Calculated properties

When the (100) face of Cd5S2Te3 [Imm2, orthorhombic] (slab thickness = 8.8 Å) is calculated with HISS, the electron affinity χ is 3.69 eV. We ran HISS on the (11-20) face of MgTiN2 (magnesium titanium nitride) [R-3m, rhombohedral] (slab thickness = 13.5 Å) and found that its electron affinity χ is 2.74 eV.